Calculations on gaseous HfCl3(acac)⁻ (doublet, anion of: (acetylacetonato)trichlorohafnium) with ωB97X-D3(BJ) yield a smallest chlorine–hafnium–oxygen angle of 89 °, a largest ∠Cl–Hf–O of 172 ° and an O–Hf–O angle of 84 °.